* a-InGaZnO4 (cooling rate 270 K/ps), O atom (neighbours Zn at 1.92 Å (which has 4 O), Zn at 2.08 Å (4 O), In at 2.16 Å (5 O), In at 2.28 Å (5 O); 3.24 Å from the defect) at an O vacancy (charge +2; the missing O was bonded to 1 In, 1 Ga and 1 Zn; nearest metals In at 2.6 Å, Zn at 2.7 Å, Zn at 2.8 Å, Ga at 2.9 Å and In at 3.1 Å), 1 eV broadening, energy scale calibrated to ZnO's measured peak: r2SCAN with a full core hole (remark: such values missed their lab check; a learned potential made the glass; includes a lasting rearrangement of the glass) rising-edge energy at 0.25 Mb in the O K-edge absorption spectrum 531.66 eV, centroid energy of the O K-edge absorption spectrum between 528 and 548 eV 538.37 eV, O K-edge XAS peak position (1st of 3 peaks) 534.2 eV, E_peak (O K-edge XAS, 2nd of 3 peaks) 537.6 eV, O K-edge absorption peak energy (3rd of 3 peaks) 546.0 eV
* a-InGaZnO (In:Ga:Zn = 1:3:6), O atom (neighbours Ga at 1.81 Å (which has 4 O), Zn at 1.90 Å (4 O), Zn at 1.97 Å (4 O); 2.46 Å from the defect) at an O vacancy (charge 0; the missing O was bonded to 2 Ga and 2 Zn; nearest metals Ga at 1.5 Å, Zn at 1.6 Å, Zn at 2.3 Å, Ga at 2.7 Å and Ga at 3.5 Å), 1 eV broadening, energy scale calibrated to ZnO's measured peak: LAK with a full core hole on r2SCAN geometries (remark: such values missed their lab check; a learned potential made the glass) rising-edge energy at 0.25 Mb in the O K-edge absorption spectrum 531.77 eV, centroid energy of the O K-edge absorption spectrum between 528 and 548 eV 538.55 eV, O K-edge XAS peak position (1st of 4 peaks) 532.7 eV, E_peak (O K-edge XAS, 2nd of 4 peaks) 535.2 eV, O K-edge absorption peak energy (3rd of 4 peaks) 536.7 eV, location of the 4th of 4 maxima in the O K-edge absorption cross-section 543.1 eV
* amorphous indium zinc oxide with an atomic In:Zn ratio of 5:1, O atom (neighbours Zn at 1.98 Å (which has 5 O), Zn at 2.02 Å (4 O), In at 2.11 Å (6 O), In at 2.40 Å (6 O)), defect-free, quenched sample 7, 1 eV broadening, energy scale calibrated to ZnO's measured peak: r2SCAN with a full core hole (remark: such values missed their lab check; a learned potential made the glass) rising-edge energy at 0.25 Mb in the O K-edge absorption spectrum 531.57 eV, centroid energy of the O K-edge absorption spectrum between 528 and 548 eV 538.34 eV, O K-edge XAS peak position (1st of 4 peaks) 534.5 eV, E_peak (O K-edge XAS, 2nd of 4 peaks) 536.5 eV, O K-edge absorption peak energy (3rd of 4 peaks) 539.6 eV, location of the 4th of 4 maxima in the O K-edge absorption cross-section 544.3 eV
* In2O3 with an amorphous structure, O atom (neighbours In at 2.09 Å (which has 5 O), In at 2.15 Å (5 O), In at 2.19 Å (5 O), In at 2.31 Å (6 O)), defect-free, quenched sample 7, 1 eV broadening, energy scale calibrated to ZnO's measured peak: r2SCAN with half a core hole (remark: such values missed their lab check; a learned potential made the glass) rising-edge energy at 0.25 Mb in the O K-edge absorption spectrum 531.20 eV, centroid energy of the O K-edge absorption spectrum between 528 and 548 eV 538.71 eV, O K-edge XAS peak position (1st of 2 peaks) 533.0 eV, E_peak (O K-edge XAS, 2nd of 2 peaks) 540.2 eV
* amorphous In-Ga oxide (In:Ga = 1:2), mean spectrum of 8 random O atoms, defect-free, quenched sample 6, 1 eV broadening, energy scale calibrated to ZnO's measured peak: r2SCAN with half a core hole (remark: such values missed their lab check; a learned potential made the glass) rising-edge energy at 0.25 Mb in the O K-edge absorption spectrum 532.50 eV, centroid energy of the O K-edge absorption spectrum between 528 and 548 eV 539.18 eV, O K-edge XAS peak position (1st of 2 peaks) 535.0 eV, E_peak (O K-edge XAS, 2nd of 2 peaks) 538.3 eV
* amorphous Ga-Zn oxide (Ga:Zn = 5:1), O atom (neighbours Ga at 1.85 Å (which has 4 O), Ga at 1.88 Å (3 O), Zn at 2.18 Å (5 O); 2.71 Å from the defect) at an O vacancy (charge 0; the missing O was bonded to 3 Ga; nearest metals Ga at 1.5 Å, Ga at 1.9 Å, Ga at 2.5 Å, Ga at 3.1 Å and Ga at 3.5 Å), 1 eV broadening, energy scale calibrated to ZnO's measured peak: r2SCAN with half a core hole (remark: such values missed their lab check; a learned potential made the glass) rising-edge energy at 0.25 Mb in the O K-edge absorption spectrum 532.26 eV, centroid energy of the O K-edge absorption spectrum between 528 and 548 eV 538.64 eV, O K-edge XAS peak position (1st of 2 peaks) 535.4 eV, E_peak (O K-edge XAS, 2nd of 2 peaks) 537.4 eV
* amorphous indium zinc oxide with an atomic In:Zn ratio of 2:1, O atom (neighbours Zn at 2.03 Å (which has 4 O), Zn at 2.08 Å (4 O), In at 2.09 Å (5 O), In at 2.17 Å (5 O); 3.36 Å from the defect) at an O vacancy (charge +2; the missing O was bonded to 3 In; nearest metals In at 2.0 Å, In at 2.3 Å, Zn at 3.3 Å, In at 3.3 Å and In at 3.6 Å), 1 eV broadening, energy scale calibrated to ZnO's measured peak: r2SCAN with half a core hole (remark: such values missed their lab check; a learned potential made the glass; the structure isn't a minimum in HSE06; includes a lasting rearrangement of the glass) rising-edge energy at 0.25 Mb in the O K-edge absorption spectrum 531.11 eV, centroid energy of the O K-edge absorption spectrum between 528 and 548 eV 538.58 eV, O K-edge XAS peak position (1st of 4 peaks) 533.7 eV, E_peak (O K-edge XAS, 2nd of 4 peaks) 536.2 eV, O K-edge absorption peak energy (3rd of 4 peaks) 539.4 eV, location of the 4th of 4 maxima in the O K-edge absorption cross-section 545.9 eV
* a-InGaZnO (In:Ga:Zn = 5:1:3), O atom (of a hydroxyl; neighbours In at 2.18 Å (which has 5 O), In at 2.20 Å (6 O), Zn at 2.38 Å (5 O); H at 0.998 Å; 1.0 Å from the defect) at interstitial H (charge +1; as a hydroxyl; nearest metals Zn at 2.4 Å, Ga at 2.4 Å, In at 2.4 Å, In at 2.5 Å and Zn at 2.6 Å), 1 eV broadening, energy scale calibrated to ZnO's measured peak: LAK with a full core hole on r2SCAN geometries (remark: such values missed their lab check; a learned potential made the glass) rising-edge energy at 0.25 Mb in the O K-edge absorption spectrum 533.22 eV, centroid energy of the O K-edge absorption spectrum between 528 and 548 eV 539.19 eV, oxygen K-shell absorption peak energy E_p (only peak) 538.6 eV
* a-InGaZnO (In:Ga:Zn = 3:1:2), O atom (neighbours Zn at 1.95 Å (which has 4 O), Zn at 2.14 Å (4 O), In at 2.16 Å (5 O), In at 2.25 Å (5 O); 2.63 Å from the defect) at an O vacancy (charge 0; the missing O was bonded to 1 In and 3 Zn; nearest metals In at 1.7 Å, Zn at 2.0 Å, Zn at 2.3 Å, Zn at 2.5 Å and Zn at 3.4 Å), 1 eV broadening, energy scale calibrated to ZnO's measured peak: r2SCAN with half a core hole (remark: such values missed their lab check; a learned potential made the glass; it may ionize in a larger cell) rising-edge energy at 0.25 Mb in the O K-edge absorption spectrum 530.77 eV, centroid energy of the O K-edge absorption spectrum between 528 and 548 eV 538.32 eV, O K-edge XAS peak position (1st of 4 peaks) 533.3 eV, E_peak (O K-edge XAS, 2nd of 4 peaks) 535.5 eV, O K-edge absorption peak energy (3rd of 4 peaks) 538.3 eV, location of the 4th of 4 maxima in the O K-edge absorption cross-section 544.4 eV
* amorphous In-Ga oxide (In:Ga = 3:1), O atom (neighbours Ga at 1.87 Å (which has 4 O), In at 2.19 Å (6 O), In at 2.33 Å (6 O), In at 2.46 Å (7 O)), defect-free, quenched sample 7, 1 eV broadening, energy scale calibrated to ZnO's measured peak: LAK with a full core hole on r2SCAN geometries (remark: such values missed their lab check; a learned potential made the glass) rising-edge energy at 0.25 Mb in the O K-edge absorption spectrum 532.01 eV, centroid energy of the O K-edge absorption spectrum between 528 and 548 eV 538.16 eV, O K-edge XAS peak position (1st of 2 peaks) 533.8 eV, E_peak (O K-edge XAS, 2nd of 2 peaks) 538.6 eV
* amorphous In-Ga-Zn oxide (In:Ga:Zn = 3:2:1), O atom (neighbours Ga at 1.94 Å (which has 5 O), Ga at 2.08 Å (6 O), In at 2.14 Å (6 O), In at 2.29 Å (6 O)), defect-free, quenched sample 5, 1 eV broadening, energy scale calibrated to ZnO's measured peak: r2SCAN with half a core hole (remark: such values missed their lab check; a learned potential made the glass) rising-edge energy at 0.25 Mb in the O K-edge absorption spectrum 532.50 eV, centroid energy of the O K-edge absorption spectrum between 528 and 548 eV 538.91 eV, O K-edge XAS peak position (1st of 2 peaks) 534.8 eV, E_peak (O K-edge XAS, 2nd of 2 peaks) 539.0 eV
* amorphous Ga-Zn oxide (Ga:Zn = 2:1), O atom (neighbours Ga at 1.89 Å (which has 4 O), Ga at 1.91 Å (4 O), Zn at 2.11 Å (4 O), Zn at 2.20 Å (4 O)), defect-free, quenched sample 2, 1 eV broadening, energy scale calibrated to ZnO's measured peak: r2SCAN with a full core hole (remark: such values missed their lab check; a learned potential made the glass) rising-edge energy at 0.25 Mb in the O K-edge absorption spectrum 532.87 eV, centroid energy of the O K-edge absorption spectrum between 528 and 548 eV 538.37 eV, O K-edge XAS peak position (1st of 2 peaks) 534.5 eV, E_peak (O K-edge XAS, 2nd of 2 peaks) 538.4 eV